Simulation summary

crystal	space group	system	method	remark	result
Ca2FeTaO6	P4/mmm	-	DFT-PBE	-	largest single-site spin moment (m$_{max}$) 3.054 μB
NaVNbO4	C2	-	PBE+U	-	largest single-site spin moment (m$_{max}$) 2.620 μB
Na₂MnSnO₄	Pmn2₁, no. 31	-	PBE+U	-	largest single-site spin moment (m$_{max}$) 4.570 μB
Cr$_3$CuScO$_8$	P6$_3$mc, no. 186	-	DFT (r2SCAN)	-	largest single-site spin moment (m$_{max}$) 2.450 μB
TiScLa$_2$O$_6$	P4/mmm, no. 123	8 GPa	DFT-PBEsol	doubtful	largest single-site spin moment (m$_{max}$) 0.000 μB
CoCdSeTe	Cm, no. 8	in the unit cell of CdMnSeTe	hybrid DFT (HSE06)	-	largest single-site spin moment (m$_{max}$) 2.494 μB
Bi₂FeAlS₆	R3, no. 146	-	BLYP	-	largest single-site spin moment (m$_{max}$) 3.469 μB
potassium nonachlorodimolybdate(III) (K$_3$Mo$_2$Cl$_9$)	P6$_3$/mmc, no. 194	(0001) biaxial strain, ε = +2.4%	DFT-PBE	-	largest single-site spin moment (m$_{max}$) 1.613 μB; strain energy E$_s$ 1.769 meV per atom; mean in-plane normal stress in the tension-positive convention 0.539 GPa